According to PBEsol+DMFT, O1-NiO2 (P-3m1) has a calculated bandgap of 1.02 eV. According to DD-r²SCANH, SnHgSe₂ (No. 160) has a calculated bandgap of 0.71 eV.